Task: estimate the DFT (r2SCAN) result for ZnIr2Mg2 (space group P4/mbm).
Answer: Vzz(Mg) 2.43 ×10²¹ V/m², η of the EFG at Mg 0.65, size of the Mg NMR quadrupolar coupling CQ 11.7 MHz, maximum magnesium nuclear quadrupole resonance (NQR) frequency 3.28 MHz, Vzz(Zn) 12.7 ×10²¹ V/m² and η of the EFG at Zn 0.00